DFT results

crystal, system, functional, result
gaseous SnMe3, name: trimethyltin, ωB97X-D3(BJ), zero-point energy 2.928 eV
gaseous SiCl4⁺, "doublet, cation of: silicon tetrachloride", ωB97X-D3(BJ), zero-point energy 0.196 eV; lowest harmonic wavenumber 121 cm-1; highest harmonic wavenumber 738 cm-1